rMS-RPBEl predicts that Pd substituting for Ni in Na2NiH4 (I4/mmm) (1 in 9) has an electronic DOS in a window of about ±0.4 eV centered on the Fermi energy of 0.153 states/eV per atom.
GGA-PBEsol gives NbTa4W (P4/mmm, no. 123) an electronic DOS in a window of about ±0.4 eV centered on the Fermi energy of 1.129 states/eV per atom.